## Mn7Ba3O10 (No. 59)
harmonic phonons (r2SCAN+U, with PBEsol+U's Born charges) results
r2SCAN+U frequency of the lowest cell-doubling zone-boundary phonon (imaginary modes listed as negative): -49 1/cm
r2SCAN+U maximum zone-center phonon frequency without the nonanalytic correction: 569 1/cm
r2SCAN+U most negative phonon frequency (0 if no imaginary modes): -49 1/cm
lowest q = 0 optical phonon wavenumber at the r2SCAN+U level (negative for an unstable mode): -49 1/cm
maximum phonon frequency (r2SCAN+U): 570 1/cm